Formula; Space group; Case; Method; Theoretical E_g [eV]; measured
GaInPt; F-43m, #216; (110) face, 6.6 Å thick; WC; 0.0; -
AgNi; Pm-3m, #221; -; PBE; 0.0; -
indium monosulfide; P63/mmc, #194; two-dimensional (2D) nanosheet, 3-layer slab; PBE0@PBE; 2.6; bulk InS (β, orthorhombic, Pnnm): band gap = 2.07 eV (indirect)
AlGa2Ta; I-4m2, #119; (100) face, 3.8 Å thick; PBEsol; 0.0; -
InGaAlAs3; -; (010) film, about 10 Å thick ({100} on the underlying tetragonal axes), with Sb for the outermost As; HSE06@PBE; 0.9; -
silicon-XII; -; -; r²SCAN; 0.0; Si (diamond structure, Fd-3m): band gap = 1.12 eV
TiTl2F6; P-3m1, #164; -; PBEsol; 3.7; -
Zr2BiNaO6; C2/m, #12; -; PBE0; 5.1; -